Simulation summary

Cd2O4Si (Pnma), (100) face, atoms: as cut
functional: band alignment in G0W0 (on r2SCAN's bands)
ionisation energy by G0W0: 7.56 eV
electron affinity by G0W0: 3.25 eV

Rb2Pb2Se3 (C2/c)
functional: DD-RSH-CAM with spin-orbit coupling
calculated excess of the least direct gap over the band gap by DD-RSH-CAM: 0.11 eV

BrHf (R-3m), (0001) face
functional: r2SCAN+D4
surface energy: 0.10 J/m²

FeCo6 (R-3m)
functional: r²SCAN
shear modulus: 106 GPa
Young's modulus: 271 GPa

Fe4Ni5Zn (Pmmm), neutral Ni vacancy, Ni-rich
functional: r²SCAN
formation energy: 1.59 eV

Ag2GeMgO4 (I-4)
functional: r2SCAN+rVV10
calculated band gap: 0.76 eV

perovskite YGaO3 (Pnma)
functional: HSE
calculated least direct gap: 5.75 eV
calculated band gap with spin-orbit coupling: 5.75 eV

Sc5Se6 (C2/m), NM calculation
functional: r²SCAN
formation energy: -1.92 eV per atom

Sr2F5 (Ibam), (010) surface
functional: r2SCAN+rVV10
surface energy: 0.57 J/m²

CdGa4Sb4S (I-4)
functional: HSE
calculated band gap: 0.65 eV

Cu4NaS4 (P-3m1)
functional: r²SCAN
net magnetic moment: 0.00 μB per atom

Ir3S8 (R-3)
functional: r²SCAN
largest atomic moment: 0.22 μB
magnetisation: 0.00 T
lead of parallel spins over the best other order: -17 meV per magnetic atom